First-principles data

HSE06 predicts that tetragonal KAgC₂ (space group P4₂/mmc) has a crystallographic density Dx of 2.702 g/cm3, an average nearest-neighbour interatomic distance of 1.945 Å, a cell length a of 5.254 Å, a unit-cell edge length c of 7.614 Å and a ⟨d⟩ from the Ag site to its 2 NNs of 2.010 Å. r2SCAN gives hexagonal HfTi₂ (space group P6̄m2) a crystallographic density Dx of 8.134 g/cm3, an average nearest-neighbour interatomic distance of 2.784 Å, a cell length a of 4.711 Å, a unit-cell edge length c of 2.913 Å and an average first-shell bond length around the Ti site of 3.014 Å. r2SCAN+rVV10 predicts that monoclinic Pd₂S₂IBr₃ (space group Pm) has a crystallographic density Dx of 5.618 g/cm3, an average nearest-neighbour interatomic distance of 2.522 Å, a cell length a of 6.488 Å, a b-axis lattice constant of 3.571 Å, a unit-cell edge length c of 8.799 Å and a cell angle beta (conventional cell) of 111.1 degrees. r2SCAN predicts that tetragonal CaAuGaAl₂ (space group I4mm) has a crystallographic density Dx of 6.073 g/cm3, an average nearest-neighbour interatomic distance of 2.694 Å, a cell length a of 4.163 Å, a unit-cell edge length c of 11.38 Å and a ⟨d⟩ from the Au site to its 5 NNs of 2.578 Å. r2SCAN predicts that tetragonal ScPt₈ (space group I4/mmm) has a crystallographic density Dx of 19.13 g/cm3, an average nearest-neighbour interatomic distance of 2.774 Å, a cell length a of 8.394 Å, a unit-cell edge length c of 3.956 Å and a ⟨d⟩ from the Sc site to its 12 NNs of 2.781 Å. r2SCAN gives L12 TaCo₃ (space group Pm3̄m) (biaxial ε∥ = +1.5%, (001) plane) a crystallographic density Dx of 12.53 g/cm3, an average nearest-neighbour interatomic distance of 2.548 Å, a d_min(Co–first shell) of 2.548 Å, a d_max from Co to its first coordination shell of 2.584 Å and an ε⊥ (normal to the (001) plane) of -1.381 %. Measurements on unstrained TaCo3 (α, Cu3Au type, Pm-3m) find a density of 12.25 g/cm³ (X-ray density, metastable phase, X-ray diffraction). r2SCAN predicts that LaHfIr2 (space group P4/mmm) has a crystallographic density Dx of 14.66 g/cm3, an average nearest-neighbour interatomic distance of 2.876 Å, a cell length a of 3.250 Å, a unit-cell edge length c of 7.524 Å and a ⟨d⟩ from the Ir site to its 13 NNs of 3.073 Å. PBEsol predicts that hexagonal CaAu₃SnGe (space group P6̄m2) has a crystallographic density Dx of 10.60 g/cm3, an average nearest-neighbour interatomic distance of 2.831 Å, a cell length a of 5.900 Å, a unit-cell edge length c of 4.272 Å and a ⟨d⟩ from the Au site to its 8 NNs of 2.841 Å. r2SCAN gives cubic MgO (space group Pm3̄m) a crystallographic density Dx of 3.735 g/cm3, an average nearest-neighbour interatomic distance of 2.266 Å, a cell length a of 2.617 Å and a minimum Mg–neighbor distance d_min of 2.266 Å. When MgO (periclase, cubic, Fm-3m) is measured, the density is 3.6 g/cm³. r2SCAN predicts that tetragonal GaAl₃N₄ (space group P4̄m2) has a crystallographic density Dx of 4.025 g/cm3, an average nearest-neighbour interatomic distance of 1.898 Å, a cell length a of 3.115 Å, a unit-cell edge length c of 8.789 Å and a ⟨d⟩ from the N site to its 4 NNs of 1.906 Å. r2SCAN+rVV10 gives monoclinic Sn₄S₅O (space group Cm) a crystallographic density Dx of 4.479 g/cm3, an average nearest-neighbour interatomic distance of 2.399 Å, a cell length a of 15.39 Å, a b-axis lattice constant of 3.656 Å, a unit-cell edge length c of 9.679 Å and a cell angle beta (conventional cell) of 117.6 degrees. r2SCAN predicts that tetragonal Au₂Pd₂SnSb (space group I4mm) has a crystallographic density Dx of 12.20 g/cm3, an average nearest-neighbour interatomic distance of 2.753 Å, a cell length a of 4.195 Å, a unit-cell edge length c of 13.10 Å and a ⟨d⟩ from the Pd site to its 12 NNs of 2.884 Å.